At the optB88-vdW//rev-vdW-DF2 level, Ru(CH3C(O)CHC(CH2)O)(acac)2 adsorbed on Ru(0001) (acac: acetylacetonate) (remark: the same calculation in rev-vdW-DF2 missed its lab check; close to its periodic image, so may depend on the cell's size) shows a formation energy relative to Ru(s), CH4(g), H2O(g) and H2(g) of 12.24 eV.